Compound & Space group & System & Functional & Remark & Result \\
\hline
HfRh2Ga & I4/mmm, No. 139 & Ni_Rh, 1 out of 16 & DFT (r2SCAN) & - & lattice constant a 4.185 Å; lattice constant c 6.945 Å; mean distance from the doped site to its 12 nearest neighbours 2.779 Å; change in volume per atom -0.516 % \\
Na2NiH4 & I4/mmm, No. 139 & Pd_Ni, 1 out of 9 & DFT (r2SCAN) & - & lattice constant a 3.470 Å; lattice constant c 11.35 Å; mean distance from the doped site to its 6 nearest neighbours 1.818 Å; change in volume per atom 1.689 % \\
ZrTiSe2Te2 & - & 2D slab & DFT (r2SCAN) & - & lattice constant a 3.784 Å; lattice constant b 13.16 Å; height between the outermost atoms 3.703 Å \\
Sc2InS4 & I41/amd & O substituting for S, 1 in 16 & DFT (r2SCAN) & - & lattice constant a 7.604 Å; lattice constant c 10.78 Å; mean distance from the doped site to its 4 nearest neighbours 2.253 Å; change in volume per atom -1.262 % \\
La3Rh2Ag2Ge4 & Immm, No. 71 & Pd_Ag, 1 out of 6 & DFT (r2SCAN) & - & lattice constant a 4.207 Å; lattice constant b 4.357 Å; lattice constant c 25.72 Å; mean distance from the doped site to its 3 nearest neighbours 2.509 Å; change in volume per atom -0.598 % \\
Ga8P3As3Sb2 & Amm2 & - & DFT (r2SCAN) & - & lattice constant a 4.034 Å; lattice constant b 8.074 Å; lattice constant c 22.75 Å \\
K2IrCl2Br4 & C2/m, No. 12 & - & DFT (r2SCAN) & - & lattice constant a 12.03 Å; lattice constant b 7.327 Å; lattice constant c 7.481 Å; density 4.208 g/cm³; mean distance to the nearest neighbour 2.599 Å; β of the conventional cell 127.7 ° \\
Mg2Mo3O8 & P63mc & Si substituting for Mg (4-fold site), 1 in 4 & DFT (r2SCAN) & doubtful: this method may have relaxed the cell to another structure than the given one & lattice constant a 5.686 Å; lattice constant c 10.34 Å; mean distance from the doped site to its 4 nearest neighbours 1.648 Å; change in volume per atom -2.406 % \\